{"formula": "Sc3AlO", "sg": "Pm-3m, #221", "case": "-1.5% biaxial strain parallel to (111)", "xc": "r²SCAN", "DOS within ~0.2 eV of EF [states/eV per atom]": 0.636, "E_strained − E_unstrained [meV per atom]": 5.850, "mean biaxial stress (tension positive) [GPa]": -3.662}
{"formula": "Sb3Te2S2", "sg": "C2/m, #12", "xc": "N12", "DOS within ~0.2 eV of EF [states/eV per atom]": 0.435}
{"formula": "MnCoZrSi2", "sg": "I-4m2", "xc": "r²SCAN", "DOS within ~0.2 eV of EF [states/eV per atom]": 0.373, "spin polarisation near the Fermi level [%]": 16.48, "maximum spin magnetic moment on a single atom [Bohr magnetons]": 3.207}
{"formula": "Cu3AgSn5", "sg": "I-4m2, #119", "case": "using the Cu3AgIn5 cell parameters", "xc": "GGA-PBEsol", "remark": "doubtful", "DOS within ~0.2 eV of EF [states/eV per atom]": 0.344}
{"formula": "Zr6PdSe2", "sg": "P-62m, #189", "xc": "r²SCAN", "DOS within ~0.2 eV of EF [states/eV per atom]": 0.515}
{"formula": "Fe3CuO", "sg": "Pm-3m, #221", "xc": "LDA", "DOS within ~0.2 eV of EF [states/eV per atom]": 0.942, "spin polarisation near the Fermi level [%]": -46.54, "maximum spin magnetic moment on a single atom [Bohr magnetons]": 1.911}
{"formula": "Mn2FeCoC4", "sg": "I-4", "xc": "HSE", "DOS within ~0.2 eV of EF [states/eV per atom]": 0.263, "spin polarisation near the Fermi level [%]": 5.68, "maximum spin magnetic moment on a single atom [Bohr magnetons]": 2.200}
{"formula": "Cu6Sn", "sg": "R-3m", "case": "+2.25% biaxial strain in the (10-10) plane, other dimensions held", "xc": "AM05", "DOS within ~0.2 eV of EF [states/eV per atom]": 0.306}
{"formula": "Co3Zn2Sn", "sg": "P-3m1, #164", "case": "using the Co3Zn2Ge cell parameters", "xc": "GGA-PBEsol", "DOS within ~0.2 eV of EF [states/eV per atom]": 0.405}
{"formula": "Ti2VSi3", "sg": "Amm2", "case": "+1% biaxial strain in the (010) plane, other dimensions held", "xc": "AM05", "DOS within ~0.2 eV of EF [states/eV per atom]": 0.655, "E_strained − E_unstrained [meV per atom]": 2.849, "mean biaxial stress (tension positive) [GPa]": 3.391}
{"formula": "Y2CoIr2Pd", "sg": "C2/m, #12", "xc": "LDA", "remark": "not the ground state", "DOS within ~0.2 eV of EF [states/eV per atom]": 1.005, "spin polarisation near the Fermi level [%]": -19.38, "maximum spin magnetic moment on a single atom [Bohr magnetons]": 1.165}
{"formula": "V7Ni", "sg": "I4/mmm, #139", "xc": "MVS", "DOS within ~0.2 eV of EF [states/eV per atom]": 0.889}
{"formula": "ReB3", "sg": "R-3m, #166", "case": "+3% equibiaxial strain in (0001), other strain components zero", "xc": "SCAN+rVV10", "DOS within ~0.2 eV of EF [states/eV per atom]": 0.342, "E_strained − E_unstrained [meV per atom]": 32.51, "mean biaxial stress (tension positive) [GPa]": 18.30}
{"formula": "FeTi2Si2", "sg": "P4/mbm, #127", "case": "+1.5% equibiaxial strain in (100), other strain components zero", "xc": "BEEF-vdW", "DOS within ~0.2 eV of EF [states/eV per atom]": 0.578, "spin polarisation near the Fermi level [%]": -5.84, "maximum spin magnetic moment on a single atom [Bohr magnetons]": 1.104}
{"formula": "YZn2Tl", "sg": "Cmcm, #63", "xc": "GGA-PBEsol", "DOS within ~0.2 eV of EF [states/eV per atom]": 0.364}
{"formula": "ScRhGe", "sg": "P-62m, #189", "xc": "WC", "DOS within ~0.2 eV of EF [states/eV per atom]": 0.419}
{"formula": "I", "sg": "I4/mmm, #139", "xc": "GW (G₀W₀@PBE)", "DOS within ~0.2 eV of EF [states/eV per atom]": 0.478}
{"formula": "GeSbS", "sg": "C2/m, #12", "xc": "SCAN+rVV10", "DOS within ~0.2 eV of EF [states/eV per atom]": 0.169}
{"formula": "Sn3Ge2", "sg": "Imm2", "case": "-1.5% uniaxial strain along [001]", "xc": "OFR2", "DOS within ~0.2 eV of EF [states/eV per atom]": 0.067}
{"formula": "Mo5Ir3Ni2", "sg": "Cm, #8", "case": "10 GPa", "xc": "GGA-PBEsol", "DOS within ~0.2 eV of EF [states/eV per atom]": 0.860}
{"formula": "RuCo8", "sg": "I4/mmm", "xc": "r²SCAN", "DOS within ~0.2 eV of EF [states/eV per atom]": 0.710, "spin polarisation near the Fermi level [%]": -50.60, "maximum spin magnetic moment on a single atom [Bohr magnetons]": 1.896}
{"formula": "TaNbSe", "sg": "P4mm, #99", "xc": "rVV10", "DOS within ~0.2 eV of EF [states/eV per atom]": 0.672, "G_Hill [GPa]": 42.18, "Young's modulus E in the Hill approximation [GPa]": 107.3, "second-order elastic constant C11 [GPa]": 224.6, "second-order elastic constant C12 [GPa]": 102.9, "second-order elastic constant C13 [GPa]": 29.60}
{"formula": "Pt2Co3Si4", "sg": "P3m1", "xc": "WC", "DOS within ~0.2 eV of EF [states/eV per atom]": 0.586}
{"formula": "face-centered cubic Pd", "xc": "GGA-PBEsol", "DOS within ~0.2 eV of EF [states/eV per atom]": 2.217, "average band velocity magnitude at EF [10⁵ m/s]": 2.952, "energy relative to the body-centred cubic (bcc) structure [meV per atom]": -53.60}
{"formula": "Pd2Pt6Si", "sg": "Immm, #71", "case": "-1.5% [010] uniaxial strain, lateral dimensions fixed", "xc": "r²SCAN", "DOS within ~0.2 eV of EF [states/eV per atom]": 0.954, "E_strained − E_unstrained [meV per atom]": 4.057, "uniaxial stress σ (positive in tension) [GPa]": -6.203}
{"formula": "Mo4Ag", "sg": "I4/m, #87", "xc": "LDA", "DOS within ~0.2 eV of EF [states/eV per atom]": 0.901}
{"formula": "MoGa6", "sg": "Fm-3m, #225", "xc": "HSE", "DOS within ~0.2 eV of EF [states/eV per atom]": 0.672}
{"formula": "L12 AuCu3", "sg": "Pm-3m", "case": "+1.2% shear strain between [001] and [110]", "xc": "vdW-DF3-opt2", "DOS within ~0.2 eV of EF [states/eV per atom]": 0.299, "average band velocity magnitude at EF [10⁵ m/s]": 8.556, "E_strained − E_unstrained [meV per atom]": 0.223, "shear component of the stress tensor [GPa]": 0.681}
{"formula": "Ta2Co3NiSi4", "sg": "C222, #21", "xc": "MS1", "DOS within ~0.2 eV of EF [states/eV per atom]": 0.409, "spin polarisation near the Fermi level [%]": 4.09, "maximum spin magnetic moment on a single atom [Bohr magnetons]": 0.319}
{"formula": "Rh8Cu", "sg": "I4/mmm, #139", "case": "shear strain of +3% between the [001] and [100] directions", "xc": "GGA-PBEsol", "DOS within ~0.2 eV of EF [states/eV per atom]": 1.668, "E_strained − E_unstrained [meV per atom]": 6.194, "shear component of the stress tensor [GPa]": 4.903}
{"formula": "YbPdAs", "sg": "P-62m, #189", "xc": "HSE", "remark": "doubtful: the pseudopotential, basis or grid may have caused an error", "DOS within ~0.2 eV of EF [states/eV per atom]": 0.357}
{"formula": "Ir3AgCu4", "sg": "Cm, #8", "case": "-0.5% biaxial strain parallel to (001)", "xc": "HSE", "DOS within ~0.2 eV of EF [states/eV per atom]": 0.720}